When bis(cyclopentadienyl)dimethylhafnium adsorbed on a full inhibitor layer of butylphosphonic acid (bound by BuPO3H2 + OH* → PC4H10O3* + H2O; 3.4 per nm²) on amorphous SiO2 with 4.1 OH/nm² (1.45 nm² periodic slab model) is calculated with transition-state theory on r²SCAN+rVV10 (remark: not checked against measurements; one patch of a glass that a learned potential made; the slab has a lower form; with estimated vibrations), the Arrhenius parameter Ea of molecular desorption at 250 °C is 0.61 eV, the log₁₀ of the Arrhenius prefactor for desorption of the intact molecule, in s⁻¹, at 250 °C is 17.8, the log10 of the rate constant for non-dissociative desorption in s⁻¹ at 150 °C is 10.5, the log10 of the rate constant for non-dissociative desorption in s⁻¹ at 250 °C is 11.9 and the log10 of the rate constant for non-dissociative desorption in s⁻¹ at 350 °C is 12.8. We ran r²SCAN+rVV10//rev-vdW-DF2 on CH3NH adsorbed on the Rh (111) facet (remark: the same calculation in rev-vdW-DF2 missed its lab check; the slab's lower magnetic state isn't used) and found that its formation energy relative to CH4(g), NH3(g) and H2(g) is 0.32 eV. When the reaction O-H* + TiCl4 → O-TiCl3* + HCl at a full inhibitor layer of butanethiol (bound by BuSH + OH* → C4H9S* + H2O; 2.7 per nm²), less one molecule per cell, on amorphous TiO2 with 4.1 OH per nm² (1.46 nm² cell) is calculated with HSE06-D3(BJ)//r²SCAN+rVV10 (remark: not checked against measurements; one patch of a glass that a learned potential made), the ΔE, separated reactants → adsorbed products is -0.87 eV and the energy of the separated products relative to the separated reactants is -0.73 eV. When the gas-phase reaction WF4 + H2 → WHF3 + HF is calculated with transition-state theory on CCSD(T)//PBE0-D3(BJ) (remark: not checked against measurements; the products need a change of spin; oxidative addition wasn't searched), the decadic logarithm of the rate per molecule (s⁻¹) at T = 200 °C with 100 Pa of the co-reactant is -11.6, the decadic logarithm of the rate per molecule (s⁻¹) at T = 300 °C with 100 Pa of the co-reactant is -8.8 and the decadic logarithm of the rate per molecule (s⁻¹) at T = 400 °C with 100 Pa of the co-reactant is -6.9. When PH3 adsorbed on Si(100) (2×1) reconstructed surface with every dimer atom capped by one Cl (1.18 nm² periodic slab model) is calculated with HSE06-D3(BJ)//r²SCAN+rVV10 (remark: not checked against measurements), the E_ads of the molecule (negative = bound) is -0.18 eV. When strontium- and titanium-codoped wurtzite AlN, with 8.33% and 8.33% of cation sites occupied, respectively (cell and ions relaxed to zero stress, single Al40Sr4Ti4N48 SQS cell) is calculated with DFT-HSE06 (remark: the same calculation in r2SCAN+rVV10 missed its lab check), the electromechanical coupling coefficient k_t² is 6.5 %. We ran PBE0-D3(BJ)/SMD//B3LYP-D4 with no outer waters on the aqueous conversion of [Fe(C6H4O2)(OH)(H2O)3] (distorted octahedral, sextet, ligand bound by 2 phenolic O) to [Fe(C6H5O2)(OH)2(H2O)2] (octahedral, sextet, ligand bound by 1 phenolic O and 1 phenolic OH, protonated at coordinated phenolic O) (balanced by liquid water; ligand, in any protonation state: catecholate) (remark: not checked against measurements) and found that its standard Gibbs free energy change at 25 °C is 21.1 kJ/mol. When the gas-phase dissociative electron attachment e⁻ + AlH2(nPr) → AlH2 + nPr⁻ is calculated with PBE0-D3(BJ)//ωB97X-D3(BJ) (remark: not checked against measurements), the 0 K thermochemical limit for the reaction is 3.29 eV. We ran DFT-HSE06 on gold at an interstitial site (Au_{i}) in baddeleyite-type hafnium oxide (charge +2, spin 1/2, about Ci symmetry, nucleus: Hf with 7 O at 2.02 to 2.26 Å and 1 Au at 2.61 Å, 2.61 Å from the atom with the most spin, mean of 2 alike) (remark: hardly checked against measurements for such a metal; this charge is never the stable one; the isotropic part lacks core polarization) and found that its Hf-177 isotropic HFCC is -8.93 MHz and its ¹⁷⁷Hf dipolar HFC A_dip (A∥ = A_iso + 2A_dip) is -0.59 MHz. When lanthanum substituting for zirconium (La_{Zr}) in m-zirconia (charge +2, spin 3/2, about C1 symmetry, nucleus: La with 7 O at 2.35 to 2.42 Å, part of the defect, 4.33 Å from the atom with the most spin) is calculated with DFT-HSE06 (remark: a lower, rearranged state exists), the spin density integrated over the atom's Voronoi cell is 0.037 electrons, the s-projected spin magnetization within the atom's PAW sphere is 0.005 electrons, the PAW-sphere p spin population of the atom is 0.025 electrons, the Nd↑ − Nd↓ in the atom's PAW sphere is 0.004 electrons and the f-electron spin density integrated over the atomic PAW sphere is 0.005 electrons. When a Si atom (bonded to 2 Cl, and to O and Ru of the surface) of intact adsorbed SiCl2 on (2×2)-O_hcp/Ru(0001) at θ_O = 0.25 (at a coverage of 0.99/nm²) is calculated with PBEsol ΔSCF on r²SCAN+rVV10 geometries (remark: not checked against measurements; a bond of the surface opens), the ΔEB(Si 2p3/2) relative to Si bound to 2 Cl in SiCl2(g), with the adsorbate-free work function φ added to the Fermi-referenced EB is -3.12 eV. We ran r²SCAN on r²SCAN+rVV10 geometries on a Co atom (bonded to 7 C, and to 2 Ir of the surface) of intact adsorbed CoCp(CO)2 on bare Ir(111) slab (at a coverage of 0.98/nm²) (remark: partly dissociated, with a bond stretched by over 18%; at best metastable, as a reacted form is lower) and found that its ground-state QTAIM charge of Co is 0.62 e, its Bader charge on Co in the core-hole state, including the charge of the hole is 0.47 e and its number of electrons gained by the adsorbate on core-hole formation from Bader analysis, which overestimates the charge transfer is 1.04.